## a-SiO₂ with an OH site density of 4.1 sites/nm², RuO4 adsorbed on a full inhibitor layer of HCOOH (bound by HCOOH + OH* → CHO2* + H2O; 4.1 per nm²), lateral cell area: 1.45 nm²
optB88-vdW//r²SCAN+rVV10 results
remark: not checked against measurements; one patch of a glass that a learned potential made; the slab has a lower form
adsorption energy of the intact molecule, negative when bound: -0.75 eV

## Al-doped rutile TiO₂ with 2 Al replacing Ti and 1 O vacancy per 8 formula units, lowest arrangement found, (101) film strained 50% of the way to the lattice of MoO2, space group P1
r²SCAN+rVV10 results
remark: not checked against measurements
Ti-site ECoN: 5.2
maximum displacement d_max of Ti from its ideal site: 0.46 angstrom
maximum displacement d_max of O from its ideal site: 0.29 angstrom

## the gas-phase dissociation WF2Cl3⁻ → WFCl3 + F⁻
ωB97M-V//ωB97X-D3(BJ) results
remark: not checked against measurements
ΔE of dissociation at 0 K: 4.38 eV

## Cu (space group Fm-3m), (211) cleavage, split where the atomic layer spacing is 0.73 Å
r2SCAN results
remark: not checked against measurements
Griffith work of fracture after relaxation in a 1×1 in-plane cell (both fracture surfaces together): 3.59 J m-2
sum of the unrelaxed surface energies of the two cleavage faces (γ_1 + γ_2): 3.68 J m-2
ideal cleavage strength (rigid separation): 22.4 GPa
opening displacement at peak traction: 0.53 angstrom
ideal work of separation per severed bond (no relaxation): 0.36 eV

## amorphous InGaZnO4 (cooled at 3 K/ps), O atom (bonded to 1 In, 1 Ga and 2 Zn; 3.89 Å from the defect) at interstitial H (charge +1; as a hydroxyl; nearest metals In at 2.5 Å, In at 2.7 Å, In at 2.7 Å, Zn at 2.7 Å and Ga at 2.7 Å)
HSE06 on r²SCAN geometries results
remark: such values missed their lab check; a learned potential made the glass
NQCC C_Q for ¹⁷O: 3.24 MHz

## anatase TiO2 with 1 Be for Ti and 1 O vacancy in 12 formula units, lowest arrangement found, stress-free, space group Cm
r²SCAN+rVV10 results
remark: not checked against measurements
Be-site ECoN: 4
maximum displacement d_max of Be from its ideal site: 0.59 angstrom
maximum displacement d_max of O from its ideal site: 0.54 angstrom

## F adsorbed on clean InP(110), coverage 4.1 nm⁻², removal of one surface atom as InF3(g), lateral cell area of 1.47 nm²
r²SCAN+rVV10 results
remark: not checked against measurements; a rebuilt layer, which a real surface needn't reach; an upper bound
E_rem, lowest value among the sites found, any ligands sourced from the surface: 5.04 eV

## Ru (space group Fm-3m), (110) cleavage
r2SCAN results
remark: this method missed its lab check; leaves out plastic flow and lattice trapping
Griffith K_Ic for the least tough crack-front direction: 1.70 MPa m^0.5
maximum Griffith mode-I fracture toughness over crack-front directions: 1.84 MPa m^0.5

## stack of monoclinic HfO2(010) between TiN(001) electrodes with 3.7 more O per nm², int. 1
HSE06 results
remark: one small model of the interface; this method failed its lab check on electron barriers
p-type SBH, E_F − E_VBM(oxide): 3.72 eV

## surface dissociation step AlCl₃F* + * → AlCl₂F* + Cl* on Al/Rh-terminated RhAl(110)
harmonic transition-state theory on rev-vdW-DF2 results
remark: this method missed its lab check on barriers
200 °C forward rate constant, log10(k/s⁻¹): 7.6
300 °C forward rate constant, log10(k/s⁻¹): 8.5
400 °C forward rate constant, log10(k/s⁻¹): 9.0
log10(k_rev/s⁻¹) at 300 °C, per site at unit coverages: 5.7

## the gas-phase dissociative electron attachment e⁻ + W(CO)4(NH3) → W(CO)4⁻ + NH3
r²SCAN-D4//ωB97X-D3(BJ) results
remark: not checked against measurements
thermochemical threshold E_th(0 K): -0.60 eV

## decomposition of adsorbed Ta(NH₃)Cl₃ to adsorbed Ta(NH₂)Cl₃ and adsorbed H on the nitrogen-terminated (10-11) face of ε-TaN
optB88-vdW//rev-vdW-DF2 results
remark: this method puts whole depositions too far uphill
ΔE_rxn (species adsorbed separately): -1.28 eV

## gas-phase dissociation RhCp(CO)2⁻ → RhCp(CO)⁻ + CO
ωB97M-V//ωB97X-D3(BJ) results
remark: not checked against measurements
ΔE of dissociation at 0 K: 1.13 eV

## baddeleyite-type HfO₂, nitrogen dopant on an oxygen site (N_{O}), O site, CN = 3 (Hf), d_avg = 2.08 Å, M = 0 μB (q = +3), 1 μB (q = +2), metastable at q = +3
HISS results
remark: one charge is never the lowest (negative U); a lower electronic state was found
ΔQ in the one-dimensional configuration coordinate diagram (+3/+2): 3.02 amu^½ Å
largest atomic displacement between the +3 and +2 charge states: 0.26 angstrom

## diamond cubic Si (space group Fd-3m), Ge on Si's site next to Zn on Si's site, charge +1, spin 3/2, about C3v symmetry, nucleus: Zn with 3 Si at 2.44 to 2.45 Å and 1 Ge at 2.49 Å, part of the defect and with the most spin
PBEsol on HSE06 geometries results
remark: the ground state is unsure; probably depends on the cell's size; sensitive to the k-mesh; the isotropic part lacks core polarization
isotropic part of the zinc-67 hyperfine coupling: -4.52 MHz
b(⁶⁷Zn) (hyperfine convention A∥ = a + 2b): -0.02 MHz

## AlN, layered hexagonal, buckling suppressed by constraint, cation-site dopants Mg (8.33%) and Ti (8.33%), fully relaxed Al₄₀Mg₄Ti₄N₄₈ supercell, one special quasi-random structure
LDA results
remark: not checked against measurements
energy relative to the wurtzite-type (B4) structure: 93.2 meV per formula unit

## amorphous In-Ga-Zn-O (In:Ga:Zn = 2:2:1), Zn atom (bonded to 5 O at 1.96 to 2.11 Å), non-defective cell, melt-quench realization 3
HSE06 on r²SCAN geometries results
remark: such values missed their lab check; a learned potential made the glass
QCC C_Q for Zn-67: 30.1 MHz

## 4H-SiC (space group P6₃mc), defect pair of interstitial fluorine and a chlorine dopant on a carbon site (Fᵢ–Cl_{C}), global-minimum configuration found for each charge state
r2SCAN results
remark: not checked against measurements
charge-state +1 relaxation volume, Fermi level pinned to the valence band edge: 19.5 Å3
Ω_rel for q = +1 with E_F at the conduction-band minimum: 19.8 Å3
change in formation energy per unit tensile biaxial strain in the (001) plane for charge state +1 with the Fermi level at the valence band maximum: -515 meV/%
rate of change of the formation energy with uniaxial-stress tensile strain along [100], q = +1, Fermi energy at the valence band edge, lowest value over orientations: -228 meV/%
formation energy change per unit tensile strain under [100] uniaxial stress, highest value over orientations, q = +1, E_F at the valence band maximum: -185 meV/%

## gas-phase dissociation ZnMe2(SMe2)⁺ → ZnMe(SMe2) + CH3⁺
ωB97M-V//ωB97X-D3(BJ) results
remark: not checked against measurements
ΔE of dissociation at 0 K: 5.18 eV

## amorphous In-Ga-Zn-O (In:Ga:Zn = 1:1:2), O atom (bonded to 4 Zn; 3.48 Å from the defect) at interstitial H (charge +1; as a hydroxyl; nearest metals Ga at 2.5 Å, Zn at 2.6 Å, Zn at 2.6 Å, Ga at 2.7 Å and In at 2.7 Å)
LAK on r²SCAN geometries results
remark: such values missed their lab check; a learned potential made the glass
NQCC C_Q for ¹⁷O: -2.46 MHz

## β-Si₃N₄(0001) (NH₂: 6.0 nm⁻², NH: 6.0 nm⁻²), band of the bend of NH bonded to two Si (one mode per cell) at the reacting site before the step N-MoF5* + N2H4 → N-MoF4(NHNH2)* + HF (earlier: MoF6 binds at N-H and loses F as HF; one surface proton had also moved), lateral cell size 1.5 nm²
PBEsol results
remark: not checked against measurements; rough, from few k-points
in-plane IR intensity per cell (x + y): 210 km/mol

## gaseous Mo(EtCp)(CO)(NO), name: carbonyl(ethylcyclopentadienyl)(nitrosyl)molybdenum
ωB97M-V//ωB97X-D3(BJ) results
remark: not checked against measurements
electron affinity at the fixed neutral geometry: 1.11 eV
adiabatic electron affinity (EA_a): 1.45 eV
vertical photodetachment energy of the anion: 2.03 eV

## wurtzite Al₀.₈₃Sc₀.₁₇N with 8.33% Ga on the cation sublattice, σ = 0, Al₃₆Sc₈Ga₄N₄₈ SQS (one configuration), homogeneous P reversal, wurtzite → h-BN-like → inverted wurtzite
r2SCAN results
remark: the same calculation in r2SCAN+rVV10 missed its lab check; real films switch at far lower fields
theoretical intrinsic coercivity from the steepest slope of the polarization-reversal path, forward: 24.4 MV/cm
intrinsic coercive field from the maximum slope of the switching path, backward: 24.2 MV/cm

## amorphous sp²-bonded BN, one HCl molecule, at one cell's lowest site, centred 2.97 Å from the nearest atom of the undisturbed glass, closest contact H to N 2.17 Å
rev-vdW-DF2 on r²SCAN+rVV10 geometries results
remark: not checked against measurements; the glass is a bond-switching model; for the intact gas, which may also react with the glass
dissolution energy (referenced to the free gas, negative if favorable): -0.39 eV

## CH₃N on the (111) surface of iridium
optB88-vdW//rev-vdW-DF2 results
remark: the same calculation in rev-vdW-DF2 missed its lab check
E_f [CH₄(g)/NH₃(g)/H₂(g) reference]: 0.34 eV

## gas-phase dissociation BMeI2 → BMeI + I
B2GP-PLYP-D3(BJ)//ωB97X-D3(BJ) results
remark: not checked against measurements
bond dissociation energy (BDE) at 0 K: 3.49 eV

## reactant complex of the gas-phase reaction MoO2Br2 + Si(OH)3(Si(OH)3) → Mo(OSi(OH)3)2Br2, singlet; second reactant: a molecular model of an oxygen vacancy, which is an Si-Si bond; surface modeled: silica
PW6B95-D3(BJ)//ωB97X-D3(BJ) results
remark: not checked against measurements
H − H(separated reactants) at 298 K: -44.3 kJ/mol

## Al(CH₃)Cl on the (321) surface of molybdenum
RPBE//rev-vdW-DF2 results
remark: the same calculation in rev-vdW-DF2 missed its lab check; some starts fell apart, so it may be short-lived
energy of formation from Al(s), CH₄(g), HCl(g) and H₂(g): -1.85 eV

## sinoite (Si₂N₂O), aluminum dopant on a silicon site (Al_{Si}), charge +1, spin 1, about C1 symmetry, nucleus: Si with 1 O at 1.60 Å and 3 N at 1.70 to 1.77 Å, 1.77 Å from the atom with the most spin, mean of 2 alike
PBEsol on HSE06 geometries results
integrated spin magnetization in the atom's Voronoi volume: -0.002 electrons

## polar orthorhombic (Pca21) ZrO2 with Al on 6.25% of the cation sites, compensating vacancies on 1.56% of the O sites and uncompensated vacancies on 1.56% of the O sites, stress-free, one quasi-random Zr30Al2O62 cell, uniform polarization reversal with the polar and spacer layers swapping roles
r²SCAN+rVV10 results
remark: not checked against measurements
transition-state energy for polarization switching, relative to the initial polar state: 48.4 meV per formula unit
reaction energy of polarization switching, E_final − E_initial, without dopant rearrangement: 45.9 meV per formula unit
spontaneous polarisation along c, taken as half the switched charge: 42.6 μC cm⁻²

## trigonal YOF, hydrogen dopant on an oxygen site (H_{O})
HSE06 results
remark: the carriers may be the host's own; the host's gap may be too narrow; this method missed its lab check
(+/−) thermodynamic transition level above the valence band edge: 5.65 eV
(+/−) thermodynamic transition level below the conduction band edge: 0.98 eV

## solid Zr(acac)3(OiPr), molecular crystal, space group Pna21, 4 formula units per primitive cell
rev-vdW-DF2 results
remark: this method missed its lab check on differences between like compounds; this functional's sublimation energies depend on the pseudopotentials
static sublimation energy without vibrational contributions: 150.0 kJ/mol
ΔH_subl at 298 K (est., static energy less 2RT): 145.1 kJ/mol
cohesive energy of the crystal relative to unrelaxed molecules: 165.0 kJ/mol
single-molecule energy change on optimisation in vacuo from the solid-state geometry: -14.9 kJ/mol